According to r2SCAN meta-GGA, the (001) surface plane of strontium zinc nitride Sr$_2$ZnN$_2$ in I4/mmm, no. 139 (outermost layer Sr, subsurface N) (remark: The ionisation energy lies outside the usual range, so it may be wrong) has an outward displacement of the outermost Sr atoms relative to the slab centre of 0.04 Å.

According to r2SCAN meta-GGA, the (110) half-Heusler HfIrSb surface (outermost layer HfIrSb, subsurface HfIrSb) has an outward displacement of the outermost Hf atoms relative to the slab centre of -0.11 Å, an outward displacement of the outermost Ir atoms relative to the slab centre of -0.18 Å and an outward displacement of the outermost Sb atoms relative to the slab centre of 0.21 Å.

At the r2SCAN meta-GGA level, the (100) surface of HoTi2Ga4 in I4/mmm (ending in 2 Ga over HoTi2) shows an outward displacement of the outermost Ga atoms relative to the slab centre of -0.04 Å.

At the r2SCAN meta-GGA level, the (010) surface plane of PrP$_3$O$_9$ (praseodymium metaphosphate) in C222$_1$, no. 20 (outermost layer 2 O, subsurface 2 P) shows an outward displacement of the outermost O atoms relative to the slab centre of 0.04 Å.

At the r2SCAN meta-GGA level, the (10$\bar{1}$0) surface plane of barium niobium oxide BaNb$_4$O$_{11}$ in P6$_3$22, no. 182 (outermost layer half a plane of Nb$_2$O$_2$, subsurface 2 O and 2 O) shows an outward displacement of the outermost Nb atoms relative to the slab centre of -0.36 Å and an outward displacement of the outermost O atoms relative to the slab centre of 0.95 Å.

According to r2SCAN meta-GGA, the (010) titania-II surface (outermost layer 2 O, subsurface Ti) has an outward displacement of the outermost O atoms relative to the slab centre of 0.04 Å.

At the r2SCAN meta-GGA level, the (332) CaZr(AsO$_4$)$_2$ surface in I$\bar{4}$m2, no. 119 (outermost layer O, subsurface O and 2 O) shows an outward displacement of the outermost O atoms relative to the slab centre of 0.24 Å.

According to r2SCAN meta-GGA, the (10$\bar{1}$2) surface plane of calcium copper arsenide CaCuAs in P6$_3$/mmc, no. 194 (outermost layer CuAs, subsurface 2 Ca) has an outward displacement of the outermost As atoms relative to the slab centre of -0.09 Å and an outward displacement of the outermost Cu atoms relative to the slab centre of -0.14 Å.

According to r2SCAN meta-GGA, the (10$\bar{1}$1) surface plane of magnesium zinc oxide Mg$_2$ZnO$_3$ in P$\bar{3}$m1, no. 164 (outermost layer half a plane of Zn, subsurface O) has an outward displacement of the outermost Zn atoms relative to the slab centre of -0.22 Å.

At the r2SCAN meta-GGA level, the (010) surface plane of Ca$_2$RuO$_4$ (dicalcium ruthenate) in P2$_1$/c, no. 14 (outermost layer O, subsurface O and Ca$_2$Ru) shows an outward displacement of the outermost O atoms relative to the slab centre of -0.07 Å.

At the r2SCAN meta-GGA level, the (10-10) surface of YZnAl in P63/mmc (ending in half a plane of Y over ZnAl) shows an outward displacement of the outermost Y atoms relative to the slab centre of -0.35 Å.

At the r2SCAN meta-GGA level, the (001) Be$_2$Sn$_2$As$_3$P surface in C2, no. 5 (outermost layer half a plane of P, subsurface Be) shows an outward displacement of the outermost P atoms relative to the slab centre of 0.00 Å.